[revPBE] ScAlN2 (space group P4/mmm), +2.4% biaxial strain in the (100) plane: strain energy = 17.62 meV per atom, mean in-plane normal stress in the tension-positive convention = 11.04 GPa
[PET-OMat-S (machine-learned potential)] CoMn (space group R-3m, #166), shear strain of +2.4% between the [11-20] and [0001] directions: strain energy = 2.372 meV per atom, τ = 3.015 GPa
[rigid-ion Morse (force field)] magnesium orthogermanate (Mg2GeO4) (space group P-3m1, #164), biaxially strained by -0.5% in the (0001) plane: strain energy = 0.357 meV per atom, mean in-plane normal stress in the tension-positive convention = -1.028 GPa
[CHGNet 0.3.0 (machine-learned potential)] La-123 (LaBCO), biaxially strained by +1.6% in the (001) plane: strain energy = 4.169 meV per atom, mean in-plane normal stress in the tension-positive convention = 2.917 GPa